First-principles data

Compound	Symmetry	Case	Theory	Result
Nb2Ti3Cu2O12	P-1	-	DD-r2SCANH with spin-orbit coupling	calculated E_gap 2.3 eV
Sn2CuIrRhZr2Li	R3m	temperature: 600, carriers: holes, doping: 19	AMSET, without screening, in r2SCAN with spin-orbit coupling	AMSET-calculated hole mobility μ_h at 600 K 13 cm²/Vs; AMSET thermopower at 600 K for 10¹⁹ cm⁻³ hole doping 607 uV/K; AMSET-calculated p-type power factor maximized over carrier concentration at 600 K 76.1 μW/(cm K²)
CuBS2	I-42d	carriers: both	a model fitted to full electron-phonon transport (PBEsol, on bands fitted to HSE06's, with spin-orbit coupling)	n-type PF_max (averaged over directions, model fitted to full electron-phonon matrix elements) 28 μW/(cm K²); highest direction-averaged hole power factor (PF), modeled by a fit to full matrix elements 36 μW/(cm K²)
AlSi8As	R3m	-	HSE06	calculated minimum direct energy gap 1.92 eV; calculated band gap with SOC 1.09 eV